First-principles data

* Ga_As near the Al2O3/In0.5Ga0.5As(110) interface, site 5.1 Å inside In0.5Ga0.5As from interface 1, where the upper (110) face of In0.5Ga0.5As meets Al2O3, with 2 Ga and 2 In nearest neighbours: r²SCAN (remark: one site in one model; shallow levels aren't counted) preferred charge state in the p-type limit (Fermi level at the In0.5Ga0.5As VBM) 0.00 e, thermodynamically stable charge state at EF = E_CBM in In0.5Ga0.5As -1 e